{"formula": "amorphous SiO2 surface bearing 4.1 OH groups per nm²", "case": "reaction iPrOH → OiPr* + H* (by O-H scission, opening one of the surface's Si-O bonds; iPrOH = isopropanol), cell footprint 1.45 nm², gas pressure set to 10 Pa", "xc": "transition-state theory on optB88-vdW//r2SCAN+rVV10", "remark": "r2SCAN+rVV10 missed its lab check on sticking probabilities; a higher saddle may lie on the way; a lower path may exist; one patch of a glass that a learned potential made; the slab has a lower form; with estimated vibrations", "Arrhenius activation energy referenced to the adsorbed state at 250 °C [eV]": 1.41, "base-10 logarithm of the unimolecular rate constant from the adsorbed state in s⁻¹ at 250 °C": -0.6, "log10 of the rate constant of the reverse reaction in s⁻¹ at 250 °C": 1.8, "lg(rf / s⁻¹) per site, reverse reaction excluded, T = 250 °C": -2.6}
{"formula": "amorphous Si3N4 with 4.3 NH2 and 4.3 NH per nm², carrying the product of N-H* + Mo(NMe2)4 → N-Mo(NMe2)3* + HNMe2", "case": "reaction Mo(NMe2)3* + H2 → MoH(NMe2)2* + HNMe2, cell footprint 1.16 nm², gas pressure set to 10 Pa", "xc": "transition-state theory on ωB97M-V//r2SCAN+rVV10", "remark": "not checked against measurements; its edge-sharing tetrahedra may be unusually reactive; one patch of a glass that a learned potential made; the reference surface relaxed to a lower form; the slab has a lower form", "Arrhenius activation energy referenced to the adsorbed state at 250 °C [eV]": 0.85, "base-10 logarithm of the unimolecular rate constant from the adsorbed state in s⁻¹ at 250 °C": 5.0, "log10 γ (γ = reaction probability per collision) at 250 °C": -12.4}
{"formula": "clean Ru(0001) surface", "case": "reaction Hf(NMe2)4 → C8H23HfN4* + H* (by C-H scission; Hf(NMe2)4 = tetrakis(dimethylamido)hafnium) at a full inhibitor layer of 1,2,4-triazole (bound by triazole → C2H3N3*; 3.8 per nm²), cell footprint 1.57 nm², gas pressure set to 10 Pa", "xc": "transition-state theory on r2SCAN+rVV10", "remark": "not checked against measurements; with estimated vibrations", "Arrhenius activation energy referenced to the adsorbed state at 250 °C [eV]": 0.12, "log10(ν / s⁻¹) of the reaction out of the adsorbed state at 250 °C": 8.6, "base-10 logarithm of the unimolecular rate constant from the adsorbed state in s⁻¹ at 250 °C": 7.4, "log10 of the rate constant of the reverse reaction in s⁻¹ at 250 °C": 10.9, "log10 γ (γ = reaction probability per collision) at 250 °C": -3.7}
{"formula": "amorphous Al2O3 surface bearing 7.2 OH groups per nm²", "case": "reaction O-H* + AlMe3 → O-AlMe2* + CH4 (AlMe3 = trimethylaluminium) at a full inhibitor layer of acetic acid (bound by AcOH + OH* → C2H3O2* + H2O; 5.4 per nm²), cell footprint 1.11 nm², gas pressure set to 10 Pa", "xc": "transition-state theory on optB88-vdW//r2SCAN+rVV10", "remark": "not checked against measurements; from a constrained structure, not a true saddle; one patch of a glass that a learned potential made; the reference layer relaxed to a lower form; the slab has a lower form; with estimated vibrations", "Arrhenius activation energy referenced to the adsorbed state at 250 °C [eV]": 1.27, "base-10 logarithm of the unimolecular rate constant from the adsorbed state in s⁻¹ at 250 °C": 0.8, "log10 of the rate constant of the reverse reaction in s⁻¹ at 250 °C": 9.1, "log10 γ (γ = reaction probability per collision) at 250 °C": -5.9}
{"formula": "TiN(100) (clean surface)", "case": "reaction InCp → In* + C5H5* (InCp = (cyclopentadienyl)indium), cell footprint 1.16 nm², gas pressure set to 10 Pa", "xc": "transition-state theory on optB88-vdW//r2SCAN+rVV10", "remark": "r2SCAN+rVV10 missed its lab check on sticking probabilities; a lower path may exist; its electronic state is in doubt", "Arrhenius activation energy referenced to the adsorbed state at 250 °C [eV]": 0.39, "base-10 logarithm of the unimolecular rate constant from the adsorbed state in s⁻¹ at 250 °C": 8.6, "lg(rf / s⁻¹) per site, reverse reaction excluded, T = 250 °C": 3.4}
{"formula": "amorphous HfO2 surface bearing 6.7 OH groups per nm²", "case": "reaction O-H* + HfCp(NMe2)3 → O-Hf(C5H5)(NMe2)2* + HNMe2 (HfCp(NMe2)3 = (cyclopentadienyl)tris(dimethylamido)hafnium) at a full inhibitor layer of 3-hexyne (bound by hexyne + H* → C6H11*; 2.5 per nm²), less one molecule per cell,, cell footprint 1.19 nm², gas pressure set to 10 Pa", "xc": "transition-state theory on HSE06-D3(BJ)//r2SCAN+rVV10", "remark": "not checked against measurements; one patch of a glass that a learned potential made; with estimated vibrations", "Arrhenius activation energy referenced to the adsorbed state at 250 °C [eV]": 0.71, "base-10 logarithm of the unimolecular rate constant from the adsorbed state in s⁻¹ at 250 °C": 4.6, "log10 γ (γ = reaction probability per collision) at 250 °C": -3.7}
{"formula": "clean W(110) surface", "case": "reaction [C7H5O]* + MoCl5 → Cl* + [C7H5O]MoCl4* at a full inhibitor layer of benzaldehyde (bound by benzaldehyde → C7H5O* + ½ H2; 2.0 per nm²), cell footprint 1.48 nm², gas pressure set to 10 Pa", "xc": "transition-state theory on r2SCAN+rVV10", "remark": "not checked against measurements; with estimated vibrations", "Arrhenius activation energy referenced to the adsorbed state at 400 °C [eV]": 1.41, "log10(ν / s⁻¹) of the reaction out of the adsorbed state at 400 °C": 13.2, "base-10 logarithm of the unimolecular rate constant from the adsorbed state in s⁻¹ at 400 °C": 2.6, "log10 of the rate constant of the reverse reaction in s⁻¹ at 400 °C": 1.6, "lg(rf / s⁻¹) per site, reverse reaction excluded, T = 400 °C": 2.6}
{"formula": "bare Cu(111)", "case": "reaction HfCpCl3 → Hf(C5H5)Cl2* + Cl* (HfCpCl3 = trichloro(cyclopentadienyl)hafnium) at a full inhibitor layer of aniline (bound by aniline → C6H6N* + ½ H2; 5.4 per nm²), less one molecule per cell,, 1.48 nm² cell, gas at 10 Pa", "xc": "transition-state theory on rev-vdW-DF2//r2SCAN+rVV10", "remark": "not checked against measurements; with estimated vibrations", "Arrhenius activation energy referenced to the adsorbed state at 250 °C [eV]": 2.19, "base-10 logarithm of the unimolecular rate constant from the adsorbed state in s⁻¹ at 250 °C": -8.4, "log10 of the rate constant of the reverse reaction in s⁻¹ at 250 °C": -1.0, "lg(rf / s⁻¹) per site, reverse reaction excluded, T = 250 °C": -18.1}